{"formula": "FePt2Ni", "sg": "Pmmm, orthorhombic", "xc": "GGA-PBEsol", "D(E) averaged from about 0.2 eV below to about 0.2 eV above E_F [states/eV per atom]": 1.085, "mean carrier speed at the Fermi energy [10⁵ m/s]": 3.116, "spin polarization around the Fermi energy [%]": -28.08, "maximum site-projected spin moment [Bohr magnetons]": 2.934}